We ran HSE06 on the point defect As_i in Si-I (in its lowest form at each charge) and found that its lowest eigenvalue of the elastic dipole tensor in charge state -1, with the Fermi level at the VBM (positive for lattice expansion) is 3.0 eV, its P_2 (principal elastic dipole components ordered P_1 ≤ P_2 ≤ P_3, positive = expansive), q = -1, E_F = E_VBM is 6.0 eV and its most positive principal value of the elastic dipole tensor for charge state -1, Fermi level pinned at the VBM (positive for an expansive defect) is 24.0 eV.